CaNiCrO(PO₄)₂ in #62 by r2SCAN+U -> ΔE_hull 6 meV/atom, volumetric mass density 3.57 g/cm³
Cs₂PbCl₃F in #71 by r2SCAN+rVV10 -> ΔE_hull 59 meV/atom, cohesive energy Ec 3.53 eV/atom, volumetric mass density 4.19 g/cm³, heat of formation with spin-orbit effects included -2.128 eV/atom
TlCuScF₆ in #5 by r²SCAN -> ΔE_hull 56 meV/atom, cohesive energy Ec 4.60 eV/atom, volumetric mass density 4.59 g/cm³, heat of formation with spin-orbit effects included -2.879 eV/atom
MgCo₄O₈ in #160 by r2SCAN+U -> ΔE_hull 132 meV/atom, volumetric mass density 4.84 g/cm³